DFT results

Formula  Theory  Remark  Segregation energy from the Mo lattice interior, most stable bulk site as reference (negative = stable segregation) [eV]
N diffusion along the Σ19 (116)[1-10] symmetric tilt grain boundary in bcc Mo  DFT (r2SCAN)  this method missed its lab check  -2.07